Simulation summary

At the r²SCAN+rVV10 level, the band of the Si-Cl stretch of Cl bonded to Si (mixed with the skeletal bend at Si bonded to two C, Cl and O; one mode per cell) at the reacting site after the step O-H* + SiMe3Cl → O-SiMe2Cl* + CH4 on a-SiO₂ terminated by OH at an areal density of 4.1 nm⁻² (supercell cross-section 1.5 nm²) (remark: not checked against measurements; one small patch, and a learned potential made the glass; the product may have lower forms; less sure, as it couples to atoms that were held) shows an out-of-plane IR intensity per cell of 2.7 km/mol.
According to rev-vdW-DF2, the band of the antisymmetric C-H stretch of CH3 bonded to Si (2 modes per cell) at the reacting site after the step SiH3CH3(g) → SiH2CH3* + H* (at two bonded surface atoms (bare Ge and bare Ge)) on otherwise H-covered Ge(110) (1.4 nm² cell) (remark: not checked against measurements; the product may have lower forms) has an out-of-plane IR intensity per cell of 2.1 km/mol.